Simulation summary

According to r2SCAN, Zr$_{2}$TaIn (P4/mmm) has a Zr 4d PDOS per atom integrated over occupied states of 3.1, a normalized first moment of the occupied Zr 4d projected density of states about E$_{F}$ of -1.45 eV, a Ta 5d PDOS per atom integrated over occupied states of 4.0, a normalized first moment of the occupied Ta 5d projected density of states about E$_{F}$ of -1.15 eV, an In 5s PDOS per atom integrated over occupied states of 1.1 and a normalized first moment of the occupied In 5s projected density of states about E$_{F}$ of -5.94 eV.

According to r2SCAN + SOC, C$_{15}$H$_{13}$N$_{3}$O$_{5}$ (P-1) has an electronic band gap at the r2SCAN+SOC level of 1.95 eV.

According to r2SCAN, Zr$_{4}$FeRh (I422) has a σ$_{abs}$/V for a small spherical nanoparticle in water at λ = 400–700 nm of 15 μm²/μm³ and a σ$_{abs}$/V for a small spherical nanoparticle in water at λ = 700–1350 nm of 3.8 μm²/μm³.

At the r2SCAN level, Y$_{3}$Ni$_{8}$Pd (R3m) shows a g(E$_{F}$) of 0.83 per eV per atom.

At the r2SCAN+U+rVV10 level, Fe$_{2}$VCl$_{8}$ (C2/m) shows a mean atoms-in-molecules (AIM) charge on Fe of 1.56 e, a mean atoms-in-molecules (AIM) charge on V of 1.54 e and a mean atoms-in-molecules (AIM) charge on Cl of -0.58 e.

According to GW (G₀W₀@r2SCAN), Ba$_{2}$CoSbO$_{6}$ (I4/mmm) has a calculated minimum vertical gap between the valence and conduction bands of 1.95 eV, a bandgap calculated with spin–orbit coupling (SOC) of 1.93 eV, a quasiparticle weight at the valence band maximum of 0.66 and a QP renormalization factor Z$_{CBM}$ of 0.60.

At the HSE06 level, Na$_{2}$CaMnF$_{6}$ (R3) shows a calculated minimum vertical gap between the valence and conduction bands of 5.29 eV.

According to r2SCAN, Sc$_{2}$HfRu$_{2}$ (Cmmm) has a reflectivity (450 nm) of 41 %, a reflectivity (550 nm) of 49 %, a reflectivity (633 nm) of 55 % and a reflectivity (650 nm) of 56 %.

At the r2SCAN level, Ag$_{4}$Au$_{3}$Ga$_{2}$ (C2/m) shows a Ga 4p PDOS per atom integrated over occupied states of 2.5 and a normalized first moment of the occupied Ga 4p projected density of states about E$_{F}$ of -3.93 eV.

According to r2SCAN+rVV10, PtRhSe4 (C2/m) has an interband contribution to ε$_{2}$ at 3 eV of 16 and an interband contribution to ε$_{2}$ at 5 eV of 6.6.

At the r2SCAN level, Ca$_{3}$PuS$_{4}$ (P4/mmm) shows a NN Ca–S separation of 2.84 Å and a NN Pu–S separation of 2.84 Å.

At the r2SCAN level, Dy$_{4}$MgRh (F-43m) shows a reflectivity (450 nm) of 57 %, a reflectivity (550 nm) of 57 %, a reflectivity (633 nm) of 54 % and a reflectivity (650 nm) of 55 %.

According to r2SCAN, LaRhIr (Imma) has a g(E$_{F}$) of 0.41 per eV per atom.

At the r2SCAN level, MnGa (I4/mmm) (remark: With all its spins parallel, the crystal lies 90 meV per spin above this order in r2SCAN, which is far less than in the model. So its spins don't follow the model, and none of these values can be relied on) shows an average spin moment m$_{s}$ per Mn site including the moments it induces of 3.66 μB.

According to r2SCAN+rVV10, Ba2Sc2Sb2P (I4/mmm) has a N(E$_{F}$) with SOC of 0.81 per eV per atom.

According to r2SCAN, NpTa$_{4}$O$_{12}$ (I4/mmm) has a V/N of 13.7 Å³/atom.

According to r2SCAN, Ti2Rh9Cu (P4/mmm) has a resistivity × MFP, worst axis of 12.2 ×10⁻¹⁶ Ω m².

At the r2SCAN+rVV10 level, HgAl$_{2}$TeSe$_{3}$ (P1) shows a ΔE$_{f}$ of -0.71 eV/atom.

According to r2SCAN+rVV10, KBiCuCl$_{6}$ (C2) has an effective density of states at the valence band edge at room temperature of 3.1e+20 cm⁻³, a VB1–VB2 splitting in the spin channel of the VBM of 0.03 eV and a magnitude of the VBM offset between spin channels of 0.09 eV.

According to r2SCAN, Hf2Rh2Au (P4/mbm) has a reflectivity (450 nm) of 45 %, a reflectivity (550 nm) of 46 %, a reflectivity (633 nm) of 49 % and a reflectivity (650 nm) of 49 %.

At the r2SCAN level, RbH$_{2}$PO$_{4}$·H$_{2}$O (P2$_{1}$/c) shows a principal EFG component V$_{zz}$ at the Rb site of 3.41 ×10²¹ V/m², a quadrupole asymmetry parameter for rubidium of 0.96, a Rb quadrupolar coupling magnitude of 11.0 MHz, a frequency of the uppermost Rb NQR line of 6.30 MHz, a principal EFG component V$_{zz}$ at the P site of -4.05 ×10²¹ V/m² and a quadrupole asymmetry parameter for phosphorus of 0.68.

At the r2SCAN level, La$_{3}$Mg (Pm-3m) shows a Bader volume averaged over La sites of 35.0 Å^3 and a Bader volume averaged over Mg sites of 30.0 Å^3.

At the r2SCAN level, BaRhO$_{2}$ (Cmcm) shows a V/N of 16.9 Å³/atom.

According to r2SCAN+U, Ba$_{2}$SrCr$_{2}$O$_{8}$ (P1) has an elastic stiffness C44 of 37.4 GPa, an elastic stiffness C55 of 38.1 GPa, an elastic stiffness C66 of 25.6 GPa, an elastic stiffness C14 of -8.6 GPa, an elastic stiffness C15 of -2.9 GPa and an elastic stiffness C16 of -0.6 GPa.